Computed values

With LAK on r2SCAN geometries, we obtain for an O atom (bonded to 1 In, 1 Ga and 2 Zn; 2.24 Å from the defect) at interstitial H (charge -1; as H on metal; nearest metals Zn at 1.6 Å, In at 1.9 Å, Zn at 2.4 Å, Zn at 2.5 Å and Ga at 2.9 Å) in amorphous phase of In-Ga-Zn-O with 2:1:3 cation stoichiometry (remark: such values missed their lab check; a learned potential made the glass; usually not the lowest form at this charge) a C_Q (e²qQ/h) of ¹⁷O of 1.35 MHz.

Calculations on one He atom in amorphous Na2Si2O5 (at one cell's lowest site, centred 2.67 Å from the nearest atom of the undisturbed glass, closest contact He to Na 2.67 Å, at rest) with r2SCAN+rVV10 (remark: a learned potential made the glass) yield a Bader charge on He of -0.02 e, a maximum atomic displacement of the glass of 0.05 Å and a glass deformation energy E_def of 0.00 eV.

Calculations on a Zn atom (bonded to 4 O; 3.92 Å from the defect) at an O vacancy (charge +2; the missing O was bonded to 1 In, 1 Ga and 2 Zn; nearest metals Zn at 2.2 Å, Zn at 2.4 Å, Ga at 2.5 Å, In at 2.6 Å and Ga at 3.5 Å) in amorphous InGaZnO4 with HSE06 on r2SCAN geometries (remark: such values missed their lab check; a learned potential made the glass) yield a ⁶⁷Zn quadrupolar coupling constant C_Q of -20.2 MHz.

With rev-vdW-DF2, we obtain for the reaction CHCOH* → CCOH* + H* on Ir(100) (remark: not checked against measurements) a reaction energy at infinite separation of the adsorbed species of 0.40 eV.

With DFT-r2SCAN, we obtain for vanadium incorporated on the silicon sublattice paired with beryllium incorporated on the silicon sublattice in 4H-SiC (P6_3mc, #186) (in its lowest form at each charge) (remark: not checked against measurements) an acceptor ionization energy (0/1-) of 0.36 eV, a pressure derivative of the (0/-1) level position above the valence-band maximum of -2 meV/GPa and a pressure coefficient of EC − ε(0/-1) of 4 meV/GPa.

Calculations on a magnesium–germanium defect pair (Mg_Si–Ge_Si) in beta-Si3N4 (P6_3/m, #176) (charge -1, spin 1/2, about Cs symmetry, nucleus: Si with 4 N at 1.65 to 1.77 Å, 3.48 Å from the atom with the most spin, mean of 2 alike) with r2SCAN on HSE06 geometries (remark: the isotropic part lacks core polarization) yield an isotropic HFCC of ²⁹Si of 3.99 MHz and an axial spin-dipolar term b of the ²⁹Si A-tensor (A∥ = a_iso + 2b) of -0.44 MHz.

With DFT-r2SCAN, we obtain for tin incorporated on the zirconium sublattice (Sn_Zr) in monoclinic ZrO2 (net spin 0 μB at charge 0 and 1 μB at charge -1) (remark: one charge is never the lowest (negative U); the host also self-traps holes; such energies were too low in their lab check) a classical (Franck-Condon) emission energy for radiative hole capture at charge -1 of 2.85 eV.

Calculations on an ordered monolayer of the thiol C11H24OS (R-SH → RS* + H*, R = 11-hydroxyundecyl, H* on a surface anion) on pristine (110) surface of rutile TiO2 with optB88-vdW on rev-vdW-DF2 geometries (remark: not checked against measurements; sensitive to the slab's thickness; a small difference, which magnifies errors; at one density or more, protons moved, so the layer isn't quite the equation's product) yield a reaction energy ΔEr per molecule inserted into the monolayer (from 2.61 to 3.49 molecules/nm², negative if downhill) of -2.5 eV.

With DFT-r2SCAN, we obtain for a freestanding [0001]-oriented nanowire, 0.61 nm in diameter, of VSi2 (P6_222, #180) (15 atoms per repeat, as V5Si10) (remark: partly reconstructed from the ideal cut; magnetic here, unlike the bulk, perhaps spuriously; functionals differ widely on its moments; its moments gain little, and may vanish with more k-points) a maximum atomic magnetic moment of 1.07 Bohr magnetons, a min. on-site moment μ_min (negative if antiparallel to μ_max) of -0.64 Bohr magnetons and a signed sum of atomic magnetic moments in the 15-atom cell of 0.31 Bohr magnetons.

Calculations on the reaction As-Se + H2 → As-H + H-Se of one molecule with one As-Se bond in a-As2Se3 (at one 2.52 Å bond picked for a low product, with the attacked As bonded to 3 Se, and the leaving Se to 2 As at an angle of 87° to the bond) with r2SCAN on r2SCAN+rVV10 geometries (remark: the same calculation in r2SCAN+rVV10 missed its lab check on reaction energies; a learned potential made the glass) yield a reaction energy relative to the gas-phase molecule and the pristine glass (negative = exothermic) of 0.22 eV.

Calculations on SiHCl3(ads) → SiHCl2(ads) + Cl(ads) on TiSi2(111) (C54 phase, Si termination, F precoverage 13.2 nm⁻²) (1.36 nm² cell) with harmonic transition-state theory on optB88-vdW//rev-vdW-DF2 (remark: the same calculation in rev-vdW-DF2 missed its lab check on clean surfaces' barriers; the surface itself rearranges; counts from the reactant's rearranged layer; the search may have missed a lower arrangement of the layer; may include a further rebuilding of the surface; the layer is metastable; may be too fast, as any rise to the separated fragments isn't counted; further bonds break past the saddle) yield a log10(reaction probability per collision from the gas) at 300 °C, site blocking by the layer ignored of -22.2.

With DFT-PBEsol, we obtain for the band of the Si-O stretch of OH bonded to Si (one mode per cell) at the reacting site after the step Hf-O-H* + Ti(OMe)4 → Hf-O-Ti(OMe)3* + MeOH (earlier: HfCl4 binds at O-H and loses Cl as HCl, then H2O replaces the grafted group's Cl with OH, releasing HCl (three times)) on α-cristobalite SiO2(101) with a single-silanol density of 4.9 nm⁻² (1.6 nm² cell) (remark: the product may have lower forms) a mean internuclear distance r of the bonds taking part in the stretch of 1.621 Å.

With PBE0-D3(BJ) on r2SCAN+rVV10 geometries, we obtain for the reaction Si-Si + HBr → Si-Br + H-Si of one molecule with one Si-Si bond in amorphous SiOₓ with x = 1.75 (modelled as Si40O70) (at the bond with the lowest transition state found) (remark: barely checked against measurements; the glass is a bond-switching model; probably about 0.2 eV too low, to judge by coupled cluster on molecules) a ΔE‡ relative to the molecule's lowest minimum beside the bond of 1.34 eV.

Calculations on the D022 Al3Ti(112) / 7 atomic planes of N-terminated rock-salt TiN(111) / D022 Al3Ti(112) junction (listed from the bottom up, matched at 3:10:3 surface cells, strained by up to 2.9%, each crystal's close-packed rows turned from the last one's by 28° then 28°, the two leads aligned) with PBEsol + Landauer transport (remark: the same calculation in r2SCAN missed its lab check on sharp joins of pure metals; an idealized interface; a lower structure may exist) yield an area-normalized resistance of 6.32 fΩ m², an average reflection probability R of 76.5 % and a conductance per area from the Landauer formula of 0.1210 ×10¹⁵ S/m².

With PBEsol (partly with r2SCAN force constants) + T-matrix and Boltzmann transport, we obtain for Ta on In's site in wurtzite InN (P63mc) (charge +2, no free-carrier scattering, 1e20 defects/cm³, averaged over directions) (remark: the same calculation in r2SCAN missed its lab check on dopants that give free carriers; the defect's scattering is probably a little low; from a small supercell, whose images affect the defect strongly; the host's gap nearly or wholly closes in this functional) a κL reduction at 300 K of 40 % and an increase in thermal resistivity at 300 K of 5.9 m K/kW.

Calculations on a surface O atom (bonded to H and Cu, and to Si of the adsorbate; donating an H bond to O; 1.1 Å above the adsorbate-free surface's top heavy atom) beside reacted SiHMe3 (split into C3H9Si (on O) and OH (with O from the slab, with no bond to the surface)) on bare Cu2O(111) (coverage 0.81 per nm²) with r2SCAN on r2SCAN+rVV10 geometries (remark: another termination may be more stable; the surface is metastable, as it has a lower form; includes a rearrangement of the slab; other products may be lower) yield an O Bader charge (ground state) of -1.45 e and a final-state partial charge on O from Bader analysis, including the charge of the core hole of -0.91 e.